First-principles data

BaPtTe (P63/mmc), (11-20) surface, 4.6 Å film
functional: MGGAC
E_vac − E_VBM: 3.2 eV

(11-20)-oriented NbCu2 surface (P6/mmm, No. 191), slab thickness = 8.5 Å
functional: hybrid DFT (HSE06)
remark: doubtful: it includes the strain energy of another functional's geometry
γ_surf: 2.3 J m-2